HSE06 ΔSCF on r2SCAN+rVV10 geometries gives a surface Hf atom (bonded to 6 O, and to N of the adsorbate; 1.3 Å below the adsorbate-free surface's top heavy atom) beside intact adsorbed NMe3 on clean (-111) face of HfO2 in the monoclinic phase (coverage 0.76 × 10¹⁴ cm⁻²) (remark: its lab check passed, but had no case like this; less sure for a transition metal in a compound) a Hf 4f7/2 BE shift from the substrate signal of 0.08 eV.